Computed values

MgO4Ti2 spinel (Fd-3m), uniaxial strain ∥ [111]: +1.2%
functional: r²SCAN
volume: 10.9 A^3/atom